Calculated properties

RhSbS3, 2D form by optB86b-vdW -> electron affinity χ 4.9 eV
Sn2Ru2Mg (P4/mbm), (100)-oriented surface, d_slab = 11.2 Å by HSE06 (remark: doubtful: it includes the strain energy of another functional's geometry) -> γ_surf 1.9 J m⁻²